HSE06@PBE predicts that Mg2SiO4 in I4/mmm has a calculated band gap of 5.2 eV. In the lab, Mg2SiO4 (forsterite, Pnma) shows a band gap of 7.8 eV.
rVV10 predicts that NbW5 intermetallic in Cmmm (P = 6 GPa) has a calculated band gap of 0.0 eV.
DFT-PBEsol predicts that Mn3AlC (manganese aluminum carbide) in Pm-3m (non-spin-polarized) has a calculated band gap of 0.0 eV.
hybrid DFT (HSE06) gives ordered CrS0.5Se0.5 in P3m1 a calculated band gap of 0.0 eV.